DFT results

transition-state theory on optB88-vdW//r²SCAN+rVV10 predicts that the reaction C10H23Si* + H2O → C10H24OSi + H* at a full inhibitor layer of (dimethylamino)dimethyl(octyl)silane (bound by SiMe2(nOct)(NMe2) + H* → SiC10H23* + C2H7N; 2.8 per nm²) on a-SiO2 (4.1 OH/nm²) (10 Pa gas pressure, 1.45 nm² cell) (remark: r2SCAN+rVV10 missed its lab check on layers' densities and losses; one patch of a glass that a learned potential made; the reference surface relaxed to a lower form; the slab has a lower form) has an Arrhenius activation energy at 250 °C, relative to the adsorbed state of 1.07 eV, a log k (base 10, k in s⁻¹) for the surface reaction from the adsorbed state at 250 °C of -0.4, a log10(k_rev/s⁻¹) at 250 °C of 1.9, a −k_B d ln k_des/d(1/T) of the gaseous product at 250 °C of 1.71 eV, a log10 k in s⁻¹ for the product desorption step at 250 °C of 3.0 and a log10 γ (γ = reaction probability per collision) at 250 °C of -12.5.
transition-state theory on ωB97M-V//r²SCAN+rVV10 predicts that the reaction [C6H6N]H* + Ru(EtCp)2 → [C6H6N]Ru(EtCp)* + EtCpH (Ru(EtCp)2 = bis(ethylcyclopentadienyl)ruthenium) at a full inhibitor layer of aniline (bound by aniline → aniline*; 3.3 per nm²), less one molecule per cell, on amorphous HfO2 with 6.7 F per nm² (1.19 nm² cell, gas at 10 Pa) (remark: not checked against measurements; an unconfirmed saddle; one patch of a glass that a learned potential made; other bonds change too; the slab has a lower form; with estimated vibrations) has a log10 of the net rate per site in s⁻¹ at 150 °C, for this reaction in the absence of competing ones of -29.9, a log10 of the net rate per site in s⁻¹ at 250 °C, for this reaction in the absence of competing ones of -24.3 and a log10 of the net rate per site in s⁻¹ at 350 °C, for this reaction in the absence of competing ones of -20.6.
transition-state theory on r²SCAN+rVV10 gives the reaction Ru(dmpd)* + H2 → RuH* + Hdmpd on Cu2O(100) with 5.6 bridging OH per nm² (a model of copper's native oxide), carrying the product of O-H* + Ru(dmpd)2 → O-Ru(dmpd)* + Hdmpd (10 Pa gas pressure, 1.43 nm² cell) (remark: not checked against measurements; a spin crossing wasn't calculated; the precursor's own reaction is doubtful; the reference surface relaxed to a lower form) a log10(k_rev/s⁻¹) at 250 °C of 11.3.
transition-state theory on optB88-vdW//r²SCAN+rVV10 gives tricarbonyl(cycloheptatriene)molybdenum adsorbed on a full inhibitor layer of aniline (bound by aniline → C6H6N* + ½ H2; 2.7 per nm²) on bare W(110) (1.48 nm² cell, gas at 10 Pa) (remark: not checked against measurements; with estimated vibrations) a log10(equilibrium coverage) of the molecularly adsorbed species at 250 °C, as a fraction of sites and with reactions neglected of -6.4.
transition-state theory on rev-vdW-DF2//r²SCAN+rVV10 gives the reaction O-H* + MoCl5 → O-MoCl4* + HCl at a full inhibitor layer of acetic acid (bound by AcOH + OH* → C2H3O2* + H2O; 4.1 per nm²), less one molecule per cell, on amorphous MoO3 slab with a surface OH density of 4.1 per nm², modeling the native oxide on molybdenum (10 Pa gas pressure, 1.46 nm² cell) (remark: not checked against measurements; a structure isn't fully relaxed; from a constrained structure, not a true saddle; one patch of a glass that a learned potential made; the products lie above the transition state; the reference layer relaxed to a lower form; with estimated vibrations) a log10 γ (γ = reaction probability per collision) at 400 °C of -2.1.
rev-vdW-DF2//r²SCAN+rVV10 gives the reaction [C4H9S]* + Co(CO)3(NO) → [C4H9S]Co(CO)2(NO)* + CO at a full inhibitor layer of butanethiol (bound by BuSH → C4H9S* + ½ H2; 6.1 per nm²) on bare Cu(111) (1.48 nm² cell) (remark: not checked against measurements; from a constrained structure, not a true saddle) an E_TS − E(separated reactants) of 3.55 eV and a transition-state energy relative to the adsorbed state of 3.84 eV.
r²SCAN+rVV10 predicts that the reaction C2H5* + H2 → C2H6 + H* at a full inhibitor layer of iodoethane (bound by EtI → C2H5* + I*; 2.6 per nm²) on clean Mo(110) surface (1.54 nm² of surface per supercell) (remark: this method missed its lab check on layers' densities and losses) has a ΔE, separated reactants → adsorbed products of -0.83 eV, an overall reaction energy, separated reactants to separated products of -0.51 eV and a product desorption energy of 0.32 eV.
transition-state theory on r²SCAN+rVV10 predicts that (cyclopentadienyl)tris(dimethylamido)hafnium adsorbed on F/TiN(111) (1 ML, adsorbed at the next-layer N sites) (10 Pa gas pressure, 0.93 nm² cell) (remark: not checked against measurements) has a log10(equilibrium coverage) of the molecularly adsorbed species at 250 °C, as a fraction of sites and with reactions neglected of -8.7.
r²SCAN+rVV10 predicts that the reaction [C4H6O2]H* + RuO4 → [C4H6O2]ORuO2(OH)* at a full inhibitor layer of butanoic acid (bound by nPrCOOH → C4H7O2* + ½ H2; 6.3 per nm²), less one molecule per cell, on clean Ru(0001) surface (1.57 nm² of surface per supercell) (remark: not checked against measurements) has a ΔE, separated reactants → adsorbed products of -1.25 eV.
transition-state theory on ωB97M-V//r²SCAN+rVV10 predicts that H2O adsorbed on a full inhibitor layer of butylphosphonic acid (bound by BuPO3H2 + H* → PC4H10O3* + H2; 5.1 per nm²) on Si(100)-(2×1), with one H on each dimer atom (1.18 nm² cell, gas at 10 Pa) (remark: r2SCAN+rVV10 missed its lab check on layers' densities and losses) has a log10(equilibrium coverage) of the molecularly adsorbed species at 250 °C, as a fraction of sites and with reactions neglected of -8.0.
r²SCAN+rVV10 gives the reaction N-H* + Co(iPr-amd)2 → N-Co(iPr-amd)* + HiPr-amd (Co(iPr-amd)2 = bis(N,N'-diisopropylacetamidinato)cobalt) on a-Si3N4 surface bearing 4.3 NH2 groups and 4.3 NH groups per nm² (2.33 nm² of surface per supercell) (remark: its edge-sharing tetrahedra may be unusually reactive; one patch of a glass that a learned potential made; the slab has a lower form) a r(Co–N) for the bond formed, product structure of 1.89 angstrom.
rev-vdW-DF2//r²SCAN+rVV10 predicts that the reaction Si-H* + Ru(dmbd)(CO)3 → Si-Ru(CO)3(dmbd·H)* (Ru(dmbd)(CO)3 = tricarbonyl(2,3-dimethylbutadiene)ruthenium) on 4H-SiC(0001) surface with each outermost Si atom capped by a single H (0.98 nm² of surface per supercell) (remark: not checked against measurements; on the hexagonally stacked one of this polytype's two terraces) has a ΔE, separated reactants → adsorbed products of 1.30 eV.